r²SCAN+rVV10 predicts that one Cu adatom on the Pt(111) surface biaxially compressed by 3% (remark: this method missed its lab check on metal adatoms; the program warned about an electronic state) has an adsorption energy relative to the free atom (negative = bound) of -3.597 eV.
r²SCAN+rVV10 gives one Ti adatom on the Cu(110) surface biaxially compressed by 3% (remark: this method missed its lab check on metal adatoms; the adatom is metastable, as it's lower once it enters or rearranges the surface) an adsorption energy relative to the free atom (negative = bound) of -3.922 eV.
RPBE predicts that a single Al adatom on Al(111) with Mg in a quarter of its top layer (remark: the same calculation in r2SCAN+rVV10 missed its lab check on metal adatoms; the added element's arrangement is assumed) has an adsorption energy relative to the free atom (negative = bound) of -2.646 eV.
PBEsol gives an individual Co adatom on Ir(111) in the presence of 0.25 ML of coadsorbed Cl (remark: the same calculation in r2SCAN+rVV10 missed its lab check on metal adatoms; the added element's arrangement is assumed) an adsorption energy relative to the free atom (negative = bound) of -5.505 eV.
RPBE gives Zn_1 on Ta(100) (remark: the same calculation in r2SCAN+rVV10 missed its lab check on metal adatoms) an adsorption energy relative to the free atom (negative = bound) of -1.048 eV.
PBEsol gives Na/Si(100)-p(2×2) (single adatom, clean surface with buckled dimers) (remark: the same calculation in r2SCAN+rVV10 missed its lab check on metal adatoms; probably depends on the cell's size) an adsorption energy relative to the free atom (negative = bound) of -2.286 eV.
HSE06+D3(BJ)//r²SCAN+rVV10 gives a single B adatom on monolayer h-BN (remark: not checked against measurements) an adsorption energy relative to the free atom (negative = bound) of -0.616 eV.
HSE06+D3(BJ)//r²SCAN+rVV10 gives a single Sb adatom on monolayer WS2 (remark: not checked against measurements) an adsorption energy relative to the free atom (negative = bound) of -0.455 eV.